Crystal & Functional & Result \\
\hline
WS$_2$ containing 10^20.7 Nb atoms/cm³, grown at 900 °C and anion richness 0 (0 = anion-poor, 1 = anion-rich) & VASP (PBEsol with hybrid band edges) & log10 p (cm^-3) 20.70 \\
4H-SiC, doped with 10^17 cm⁻³ Sc, grown at 1425 °C with anion share 0.8 & our DFT code (r²SCAN) & log10 p (cm^-3) 15.24; μ − μ$_{sat}$ 0.475 eV \\